First-principles data

Q: What does DFT (PBEsol) give for the (11-20) surface of Cs2AgAuTe2 (space group P-6m2) (9.5 Å film)?
A: The specific surface energy is 0.2 J m⁻².